Simulation summary

r²SCAN+rVV10 run on AlGaBeLi2S5 (space group C2, No. 5) finished: incompressibility = 59 GPa
r²SCAN+U+rVV10 run on PbCu2O4 (space group I41/a) finished: incompressibility = 163 GPa
r²SCAN+rVV10 run on La3PbSb4Se4S8 (space group P1, No. 1) finished: incompressibility = 40 GPa
r²SCAN run on Al2CuPd (space group Fm-3m, No. 225) finished: incompressibility = 156 GPa
r²SCAN run on AlInCl4 (space group P21/c, No. 14) finished: incompressibility = 10 GPa
r²SCAN run on PdNi3 (space group P4/mmm, No. 123) finished: incompressibility = 207 GPa
r²SCAN run on TiCuSi (space group P4/nmm) finished: incompressibility = 159 GPa
r²SCAN+U run on Sn8PaCr8As7O48 (space group Cmm2, No. 35) finished: incompressibility = 219 GPa
r²SCAN run on AlY3O6 (space group Cmc21, No. 36) finished: incompressibility = 152 GPa
r²SCAN run on Ni3Pt5 (space group P-3m1) finished: incompressibility = 236 GPa
GGA-PBEsol run on Zr6CsTe2 (space group I4/mmm, No. 139) finished: incompressibility = 63 GPa
GGA-PBEsol run on Zr9N10 (space group P63/mmc, No. 194) finished: incompressibility = 242 GPa
GGA-PBEsol run on Hf5U3C8 (space group C2/m, No. 12) finished: incompressibility = 220 GPa
r²SCAN+rVV10 run on ZrSnB2O6 (space group R-3, No. 148) finished: incompressibility = 118 GPa
r²SCAN+rVV10 run on HfI4 (space group C2/c, No. 15) finished: incompressibility = 12 GPa
r²SCAN run on AlMg2LiTe4 (space group I-42m, No. 121) finished: incompressibility = 33 GPa
r²SCAN run on KCoO (space group I4/mmm) finished: incompressibility = 34 GPa
GGA-PBEsol run on CoZrSi (space group Pnma, No. 62) finished: incompressibility = 184 GPa
r²SCAN run on Cu2MnP2 (space group P-3m1, No. 164) finished: incompressibility = 101 GPa
r²SCAN+rVV10 run on VCsO2Cl2 (space group Pnma, No. 62) finished: incompressibility = 16 GPa
r²SCAN run on Lu2Ca3Ge5 (space group Pbcm, No. 57) finished: incompressibility = 65 GPa
r²SCAN+rVV10 run on Sr10Sb2Te7 (space group Cmcm) finished: incompressibility = 33 GPa
r²SCAN run on Al3CdAuPd3Ni (space group Amm2, No. 38) finished: incompressibility = 149 GPa
r²SCAN+rVV10 run on TcZn2CdMg12Te16 (space group I-42m, No. 121) finished: incompressibility = 40 GPa
r²SCAN run on Mn2Cu2In3 (space group Pnma) finished: incompressibility = 72 GPa
r²SCAN+rVV10 run on BiNaS2 (space group Fd-3m, No. 227) finished: incompressibility = 49 GPa
r²SCAN run on Pt26Nd9B10 (space group I4/mmm, No. 139) finished: incompressibility = 167 GPa
r²SCAN+D4 run on Hf2Te11 (space group C2/m, No. 12) finished: incompressibility = 22 GPa
r²SCAN+D4 run on Sb3AsTe2 (space group P-3m1, No. 164) finished: incompressibility = 34 GPa
r²SCAN run on RbHfAsS (space group R3m) finished: incompressibility = 52 GPa
r²SCAN run on Ta9N4 (space group R-3m, No. 166) finished: incompressibility = 287 GPa
r²SCAN+rVV10 run on CuAl2PN4 (space group Pmn21) finished: incompressibility = 217 GPa